## SiO2-on-silicon system with (110) substrate orientation, Si atom (bonded to 1 H at 1.60 Å, 1 O at 1.61 Å and 2 Si at 2.34 to 2.38 Å; bonded to the added H; 1.0 Å into the Si from the interface) at interstitial H (charge +1; 1.3 Å into the Si from the interface) in a stack
HSE06 ΔSCF results
remark: atoms' shifts narrowly missed their lab check; one small model of the interface; the frozen core made Si's shifts 12% too large in test molecules
Si 2p core-level shift relative to the same atom in the defect-free structure: 1.38 eV

## amorphous In-Ga-Zn oxide (In:Ga:Zn = 5:1:3), O atom (bonded to 1 Ga and 3 Zn; 3.16 Å from the defect) at an O vacancy holding one H (charge +1; as H on metal; the missing O was bonded to 3 In and 1 Zn; nearest metals Zn at 1.9 Å, In at 2.1 Å, In at 2.2 Å, In at 2.8 Å and Zn at 3.0 Å)
LAK on r2SCAN geometries results
remark: such values missed their lab check; a learned potential made the glass
NQCC C_Q for ¹⁷O: 1.61 MHz

## Ga vacancy near the SiO2 interface on both polar faces of Al0.25Ga0.75N, 0.8 Å into the Al0.25Ga0.75N from interface 1, the metal face, (0001), of Al0.25Ga0.75N against SiO2, at a site bonded to 3 N + 1 O, Fermi level at the VBM of Al0.25Ga0.75N, against α-Ga
HISS results
remark: one site in one model; includes a wider rearrangement of the stack; not converged with the cell's size; a hybrid's energy for a metal is a doubtful reference; not checked against measurements
formation energy of the -1 charge state: 9.33 eV
formation energy of the -3 charge state: 15.07 eV

## gas-phase dissociative ionization e⁻ + Sb(SiMe3)Cl2 → Sb(SiMe3)Cl + Cl⁺ + 2 e⁻
CCSD(T)//ωB97X-D3(BJ) results
remark: not checked against measurements
thermochemical threshold at 0 K: 16.22 eV

## exchange reaction SnH2Cl2(g) + AlH3(g) → SnH3Cl(g) + AlH2Cl(g)
PW6B95-D3(BJ)//ωB97X-D3(BJ) results
remark: not checked against measurements
ΔH_rxn at 298 K: -78.5 kJ mol⁻¹

## transition state for diffusion of C into the N-terminated ε-TaN(10-11) surface, 1.2 C atoms/nm², between its most stable site on the surface and that up to 2.15 Å deep
rev-vdW-DF2 results
z(C) − z(top atoms of clean surface): -0.73 angstrom
shortest C–N distance: 1.36 angstrom
shortest C–Ta distance: 2.16 angstrom
q_Bader(C): -0.64 e

## MgZn7Se8 [F-43m], Sb on Se's site, an ordered alloy, on the 16e site with 4 Zn neighbours at a mean 2.47 Å
HSE results
remark: not checked against measurements
minimum stable charge state: -1 e

## amorphous phase of In-Ga-Zn-O with 2:1:3 cation stoichiometry, O atom (bonded to 2 In and 1 Zn; 3.13 Å from the defect) at an O vacancy holding one H (charge +1; as H on metal; the missing O was bonded to 3 In; nearest metals In at 2.1 Å, In at 2.2 Å, In at 2.6 Å, Ga at 2.7 Å and Ga at 3.2 Å)
HSE06 on r2SCAN geometries results
remark: such values missed their lab check; a learned potential made the glass
NQCC C_Q for ¹⁷O: 3.31 MHz